crystal & symmetry & system & theory & remark & substitution energy E$_{sub}$ [eV] \\
\hline
ordered Ta$_{0.875}$Nb$_{0.125}$N & C2 & P replacing N (P$_{N}$) (site 4 of 4), 1 in every 24 substituted & r2SCAN+D3(BJ) & - & 3.16 \\
RhSb$_2$Zr$_6$ & P31m & Pb replacing Sb (Pb$_{Sb}$), 1 in every 6 substituted & DFT (r2SCAN) & - & 1.36 \\
Ru4Rh5 & I4/mmm & Ni substituting for Rh (next to 8 Rh and 4 Ru), 1 in 15 & r2SCAN+rVV10 & - & 0.37 \\
Au5Sn & R32 & Na substituting for Sn, 1 in 4 & optB88-vdW & doubtful: it includes the strain energy of another functional's geometry & -0.91 \\
Al$_3$Ti$_8$ & C2/m & Zn replacing Al (Zn$_{Al}$) (next to 12 Ti), 1 in every 9 substituted & DFT-PBEsol & - & 0.48 \\
Ag$_6$O$_8$SSi & I4$_1$/amd & Se replacing Ag (Se$_{Ag}$) (5-fold site), 1 in every 12 substituted & SevenNet-0+D3(BJ) (machine-learned potential) & - & -0.26 \\
As$_3$CdCsZn$_3$ & Pmm2 & Hg replacing Zn (Hg$_{Zn}$) (site 2 of 3), 1 in every 12 substituted & BEEF-vdW & - & 0.94 \\
NiPTi & Pnma & Co replacing Ni (Co$_{Ni}$), 1 in every 8 substituted & hybrid DFT (HSE06) & - & 0.45 \\
GeHf$_2$ & I4/mcm & Ba replacing Hf (Ba$_{Hf}$), 1 in every 16 substituted & r2SCAN+SOC & doubtful: it includes the strain energy of another functional's geometry & 4.35 \\
stannite Cu2CdSiTe4 & I-42m & Mn substituting for Cu, 1 in 8 & TM & doubtful: it includes the strain energy of another functional's geometry & 0.76 \\
ZrGe2N4 & R3m & Sb substituting for Ge (3-fold site), 1 in 8 & PET-OMat-S (machine-learned potential) & - & 1.15 \\
O$_6$ScY$_3$ & R$\bar{3}$ & S replacing O (S$_{O}$) (site 2 of 2), 1 in every 24 substituted & DFT-PBEsol & - & 3.22 \\
Al$_2$N$_8$Sn$_3$Zn$_3$ & P$\bar{4}$ & Sc replacing Al (Sc$_{Al}$) (site 2 of 2), 1 in every 4 substituted & hybrid DFT (HSE06) & doubtful: it includes the strain energy of another functional's geometry & -0.51 \\
BeZnTe2 & Cm & Cu substituting for Zn (site 2 of 2), 1 in 8 & SevenNet-0+D3(BJ) (machine-learned potential) & - & 0.78 \\
ordered CdS$_{0.75}$Se$_{0.25}$ & P$\bar{4}$m2 & In replacing Cd (In$_{Cd}$) (next to 2 S and 2 Se), 1 in every 16 substituted & PET-OMat-S+D3(BJ) (machine-learned potential) & - & 0.30 \\
ScIn2GaN4 & R3m & Mg substituting for In (site 2 of 2), 1 in 8 & hybrid DFT (HSE06) & doubtful: it includes the strain energy of another functional's geometry & -0.78 \\
Ba3Si2As4 & C2/c & P substituting for As (next to 2 Si), 1 in 16 & hybrid DFT (HSE06) & - & -0.03 \\
Bi$_9$La$_2$Sr & P4/mmm & Mg replacing Bi (Mg$_{Bi}$) (site 2 of 4), 1 in every 18 substituted & DFT-PBEsol & - & 0.04 \\
CuAl2-type Ta2Ni & I4/mcm & Fe substituting for Ni, 1 in 8 & AM05 & doubtful: it includes the strain energy of another functional's geometry & 0.12 \\
GaHf$_4$Pd & P4/mcc & Ni replacing Pd (Ni$_{Pd}$), 1 in every 4 substituted & hybrid DFT (HSE06) & - & 0.74 \\
Sr3Au9Ag2 & C2/m & Ga substituting for Au (8-fold site), 1 in 18 & WC & doubtful: it includes the strain energy of another functional's geometry & -0.41 \\
Ga3NAs2 & C2221 & In substituting for Ga (next to 2 N), 1 in 12 & DFT (LDA) & doubtful: it includes the strain energy of another functional's geometry & 0.51 \\
Al$_4$AuRu$_3$ & Pmmm & Ge replacing Al (Ge$_{Al}$) (next to 6 Al and 8 Ru), 1 in every 16 substituted & DFT (r2SCAN) & - & 1.09 \\
hexagonal gallium sesquisulfide & - & Se replacing S (Se$_{S}$) (site 1 of 3), 1 in every 18 substituted & WC & doubtful: it includes the strain energy of another functional's geometry & 0.28 \\
CuAu-type IrNb & - & Ni replacing Nb (Ni$_{Nb}$), 1 in every 16 substituted & DFT (r2SCAN) & doubtful & 0.44 \\
Ni$_7$Ti$_5$ & P$\bar{3}$m1 & Cu replacing Ni (Cu$_{Ni}$) (12-fold site), 1 in every 21 substituted & DFT-PBEsol & - & 0.64 \\
NbPd$_2$ & Immm & In replacing Nb (In$_{Nb}$), 1 in every 9 substituted & r2SCAN+SOC & doubtful: it includes the strain energy of another functional's geometry & 0.46 \\
Hf5S4Se6 & P-1 & Te substituting for S (site 2 of 2), 1 in 8 & rev-vdW-DF2 & - & 1.49 \\
1T-platinum(IV) sulfide & - & Ta replacing Pt (Ta$_{Pt}$), 1 in every 9 substituted & hybrid DFT (HSE06) & doubtful: it includes the strain energy of another functional's geometry & -1.10 \\
wolframite-type scandium niobate & - & Mo replacing Nb (Mo$_{Nb}$), 1 in every 4 substituted & DFT (r2SCAN) & - & 3.40 \\
Pt$_2$Ti$_3$Zn & Pmma & Hf replacing Ti (Hf$_{Ti}$) (next to 4 Pt, 4 Ti and 4 Zn), 1 in every 12 substituted & PET-OMat-S (machine-learned potential) & - & 0.17 \\
rutile germania & - & Br replacing O (Br$_{O}$), 1 in every 16 substituted & r2SCAN+rVV10 & - & 7.46 \\